Calculated properties

Cu3PdSr2As4 (space group P-4m2, #115)
functional: r²SCAN
V/N: 18.9 A^3/atom

CoCaSrF6 (space group P-31c, #163)
functional: r2SCAN+U
V/N: 15.5 A^3/atom

NiFeP (space group I-4m2, #119)
functional: r²SCAN
V/N: 12.1 A^3/atom

ordered Sr0.5Ca0.5Pt5 (space group Pmmm, #47)
functional: r²SCAN
V/N: 18.4 A^3/atom